First-principles data

MACE-MPA-0+D3(BJ) (machine-learned potential) run on Ta2O5 (tantalum pentoxide) (Cmmm), +1.6% (001) biaxial strain, out-of-plane dimension fixed finished: strain energy = 11.34 meV atom⁻¹, half-trace of the in-plane stress tensor (compression negative) = 7.780 GPa